{"compound": "clean Cu(111)", "system": "H2O adsorbed on a full inhibitor layer of butyl(dimethylamino)dimethylsilane (bound by SiMe2(nBu)(NMe2) → SiC8H20N* + ½ H2; 1.3 per nm²), 1.48 nm² periodic slab model", "method": "r²SCAN+rVV10", "change in the cell's dipole moment on adsorption (positive if its positive end points outward) [e Å]": -0.19, "change in work function on adsorption [eV]": 0.23, "zero-point correction to the adsorption energy [eV]": 0.03, "harmonic entropy of adsorption (250 °C, 1 bar) [J/(mol K)]": -100}
{"compound": "amorphous HfO2 with 6.7 OH per nm²", "system": "reaction Hf(NEtMe)4 → Hf(NEtMe)3* + NEtMe* (Hf(NEtMe)4 = tetrakis(ethylmethylamido)hafnium), 1.19 nm² cell", "method": "r²SCAN+rVV10", "remark": "one patch of a glass that a learned potential made", "Bader charge of the reacting O atom at the transition state [e]": -1.33, "Bader charge of the reacting N atom at the transition state [e]": -1.24}
{"compound": "TiN(111), with a full layer of O in the places of the next N, and H on one O in three", "system": "reaction O-H* + Hf(OiPr)4 → O-Hf(OiPr)3* + iPrOH (Hf(OiPr)4 = tetraisopropoxohafnium), 1.62 nm² cell", "method": "r²SCAN+rVV10", "H-O distance at the transition state (a bond that the reaction forms) [Å]": 1.18, "Hf-O distance at the transition state (a bond that the reaction forms) [Å]": 2.16, "O-H distance at the transition state (a bond that the reaction breaks) [Å]": 1.21, "Hf-O distance at the transition state (a bond that the reaction breaks) [Å]": 2.08, "lower bound on the transition state's imaginary frequency [cm-1]": 183, "zero-point correction to the transition-state energy (relative to the separated reactants) [eV]": -0.05}
{"compound": "θ-TaN(0001) surface with NH at full coverage in place of the next N layer", "system": "reaction N-H* + MoF6 → N-MoF5* + HF, 0.89 nm² periodic slab model", "method": "RPBE//r²SCAN+rVV10", "remark": "not checked against measurements; its electronic state is in doubt", "reaction energy (from the separated reactants to the adsorbed products) [eV]": 0.28, "reaction energy (from the separated reactants to the separated products) [eV]": 0.04, "desorption energy of the gaseous product [eV]": -0.24}